Simulation summary

compound	functional	remark	thermodynamic threshold energy at 0 K [eV]
gas-phase dissociative electron attachment e⁻ + GaHMeCl → GaHCl⁻ + CH3	PBE0-D3(BJ)//ωB97X-D3(BJ)	not checked against measurements	1.22
gas-phase EI fragmentation WO2Br2 + e⁻ → [WOBr2]⁺ + O + 2e⁻	ωB97M-V//ωB97X-D3(BJ)	not checked against measurements	15.43